Simulation summary

When antifluorite Rh₂As is calculated with MS2, the density of states within about 0.2 eV of the Fermi level is 0.338 states/eV per atom and the mean Fermi velocity is 8.302 10⁵ m/s. We ran PBEsol on orthorhombic Hf₂VTiN₄ (Cmmm, orthorhombic) (on the lattice of Hf2ZrTiN4) and found that its density of states within about 0.2 eV of the Fermi level is 0.425 states/eV per atom, its spin polarisation near the Fermi level is -4.43 % and its largest spin moment on one atom is 1.384 μB. When Fe4Co5Ni (P4/mmm) is calculated with revTPSS, the density of states within about 0.2 eV of the Fermi level is 0.722 states/eV per atom, the spin polarisation near the Fermi level is -58.55 % and the largest spin moment on one atom is 2.797 μB. We ran PBE on Ti4NbN5 (C2/m) (+2.25% biaxial strain in the (100) plane) and found that its density of states within about 0.2 eV of the Fermi level is 0.456 states/eV per atom, its energy relative to the unstrained cell is 15.33 meV/atom and its mean in-plane stress, positive in tension is 11.43 GPa. We ran r²SCAN+D3(BJ) on TaSSe (R3m) (remark: doubtful) and found that its density of states within about 0.2 eV of the Fermi level is 0.747 states/eV per atom. When gamma-VH₂ (Fm-3m, cubic) is calculated with WC, the density of states within about 0.2 eV of the Fermi level is 0.463 states/eV per atom and the mean Fermi velocity is 3.531 10⁵ m/s. We ran LDA on orthorhombic AgCu₂Sn (Amm2, orthorhombic) (+1% biaxial strain in the (100) plane) and found that its density of states within about 0.2 eV of the Fermi level is 0.256 states/eV per atom. We ran PW91 on rhombohedral HfZrCN (R3m, rhombohedral) and found that its density of states within about 0.2 eV of the Fermi level is 0.251 states/eV per atom. We ran PBEsol on hexagonal HfOsSi (P-62m, hexagonal) (-1.2% uniaxial strain along [11-20]) (remark: doubtful: the average over energy may be far from the value at the Fermi level itself, and can even change the other way) and found that its density of states within about 0.2 eV of the Fermi level is 0.424 states/eV per atom. We ran rev-vdW-DF2 on YRh2 (Fd-3m) (-2.25% biaxial strain in the (001) plane, other dimensions held) (remark: doubtful: the k-mesh, or the interpolation on it, may be too coarse) and found that its density of states within about 0.2 eV of the Fermi level is 0.510 states/eV per atom. When cubic AuAg₂Cd (Fm-3m, cubic) is calculated with PBE, the density of states within about 0.2 eV of the Fermi level is 0.273 states/eV per atom and the mean Fermi velocity is 13.61 10⁵ m/s. When monoclinic SnSi₃C₂Ge₂ (Cm, monoclinic) (-0.5% biaxial strain in the (001) plane) is calculated with LDA, the density of states within about 0.2 eV of the Fermi level is 0.076 states/eV per atom. When L11 NiCu (-3.6% biaxial strain in the (0001) plane) is calculated with PBEsol, the density of states within about 0.2 eV of the Fermi level is 0.758 states/eV per atom, the mean Fermi velocity is 3.937 10⁵ m/s, the energy relative to the unstrained cell is 42.83 meV/atom and the mean in-plane stress, positive in tension is -18.35 GPa. When hexagonal Al₆SiGe (P-6m2, hexagonal) (+3% uniaxial strain along [1-100]) is calculated with PBE+D3(BJ) (remark: doubtful: the k-mesh, or the interpolation on it, may be too coarse), the density of states within about 0.2 eV of the Fermi level is 0.446 states/eV per atom. When ZrTiSi2 (Cmmm) (on the lattice of NbTiSi2) is calculated with r2SCAN, the density of states within about 0.2 eV of the Fermi level is 0.539 states/eV per atom. We ran r2SCAN on hexagonal Co₂Pt₂SiGe (P-6m2, hexagonal) and found that its density of states within about 0.2 eV of the Fermi level is 0.321 states/eV per atom, its spin polarisation near the Fermi level is -19.83 % and its largest spin moment on one atom is 1.599 μB.